DFT-r2SCAN gives BaAcTcN₄ (P2₁/m, monoclinic) a b-axis hole effective mass of 2.5 m0, an effective mass of holes at an angle of 3° to [101] of 4.1 m0 and an effective mass of holes at an angle of 14° to [101̄] of 18 m0.
DFT-r2SCAN predicts that NaAgZrSe₃ (P2₁/m, monoclinic) has a b-axis hole effective mass of 0.30 m0, an effective mass of holes at an angle of 13° to [101] of 1.4 m0 and a m_h* along [101̄] of 4.2 m0.
DFT-r2SCAN predicts that Ra₂BiNbO₆ (R3̄, rhombohedral) has a m_h (∥ ab) of 0.38 m0 and a hole eff. mass (c direction) of 0.40 m0.
r2SCAN+rVV10 predicts that C₁₇H₉ClN₂O₂ (P1̄, triclinic) has an effective mass of holes at an angle of 16° to [101̄] of 3.3 m0 and a hole effective mass at 15° from the normal to the ac plane of 37 m0.